{"formula": "InB3As4", "sg": "P-4m2, no. 115", "xc": "MACE-MPA-0 (machine-learned potential)", "remark": "doubtful: it relaxed to a cell whose proportions differ from the given one's by over 8%", "volume [Å³/atom]": 16.9}
{"formula": "SrPbBr4", "sg": "P4/mmm, no. 123", "xc": "DFT (r2SCAN)", "mean electronic relative permittivity": 4.035, "long-wavelength refractive index (mean over directions)": 2.009, "birefringence (extraordinary less ordinary index)": -0.043}
{"formula": "HfTiIn", "sg": "P4/nmm, no. 129", "xc": "PET-OMat-S (machine-learned potential)", "lowest optical phonon at the zone centre (negative if imaginary) [cm⁻¹]": 70.37}
{"formula": "Heusler YPd2In", "xc": "MS2", "density of states within about 0.2 eV of the Fermi level [states/eV per atom]": 0.488, "mean Fermi velocity [10⁵ m/s]": 6.957}